Simulation summary

r2SCAN with HSE06 band edges gives an Y antisite on the W site in YWN3 [C2/c, #15] (at the chemical potential limit most favorable to the defect) a formation energy in the -2 charge state with the Fermi level at the valence band maximum of 9.10 eV and a formation energy in the -3 charge state with the Fermi level at the valence band maximum of 10.90 eV. r2SCAN with HSE06 band edges predicts that a Cd antisite on the Mg site in ordered Mg0.125Cd0.875O [P3m1, #156] (at the chemical potential limit most favorable to the defect) (remark: Its formation energy is below zero at every Fermi level, so either the crystal takes up this defect in bulk, or a competing phase that would limit it isn't listed) has a formation energy in the 0 charge state with the Fermi level at the valence band maximum of -0.16 eV.